DFT results

* monoclinic Sn$_{2}$Pt$_{2}$SSe$_{7}$ in Cm, no. 8, isolated sheet, 1 monolayer: TASK (remark: doubtful: the result may have an error that comes from the set-up or the analysis) conduction-band effective mass 0.86 m_0
* tetragonal MgHgZn$_{2}$Se$_{4}$ in I$\bar{4}$2m, no. 121: PBEsol conduction-band effective mass 0.09 m_0
* monoclinic SrAl$_{2}$TiO$_{6}$ in C2/c, no. 15: PBEsol conduction-band effective mass 4.36 m_0
* monoclinic Sb$_{4}$S$_{2}$SeTe$_{3}$ in Cm, no. 8: mTASK conduction-band effective mass 0.38 m_0
* monoclinic CaBiSbO$_{4}$ in Cm, no. 8: r2SCAN conduction-band effective mass 0.65 m_0
* monoclinic Cs$_{4}$RhO$_{4}$ in C2/m, no. 12: PBEsol (remark: doubtful) conduction-band effective mass 2.86 m_0
* cubic NaBa$_{2}$O$_{6}$At in Fm$\bar{3}$m, no. 225: HSE06 conduction-band effective mass 0.47 m_0
* tetragonal Cu$_{2}$CrS$_{4}$ in I$\bar{4}$2m, no. 121: HSE12s conduction-band effective mass 1.61 m_0
* tetragonal CsKPdH$_{2}$ in I4mm, no. 107: LDA conduction-band effective mass 0.33 m_0
* orthorhombic Rb$_{2}$PdCl$_{3}$I in Amm2, no. 38: PBEsol conduction-band effective mass 0.82 m_0
* rhombohedral Mn$_{3}$PtS$_{8}$ in R$\bar{3}$m, no. 166: HISS conduction-band effective mass 0.44 m_0
* CdZn4SeTe4 in Imm2: r2SCAN conduction-band effective mass 0.11 m_0